Calculated properties

When Sc2ZrTiAu8 (I4/mmm) is calculated with PET-OMat-S (machine-learned potential), the bulk elastic modulus is 132 GPa.
When orthorhombic ZrMo$_{3}$C$_{2}$N$_{2}$ (Pmmm) is calculated with PET-OMAD-S (machine-learned potential) (remark: without LO-TO splitting), the highest phonon wavenumber at q = 0 (without LO–TO splitting) is 657 cm^-1.
We ran DFT (r2SCAN) on tetragonal SrAg$_{3}$Ga (I4mm) and found that its bulk elastic modulus is 62 GPa.
We ran hybrid DFT (HSE06) on BAl2P3 (Immm) and found that its wavenumber of the lowest-lying optical phonon at the Brillouin zone centre (negative if imaginary) is -552.7 cm^-1.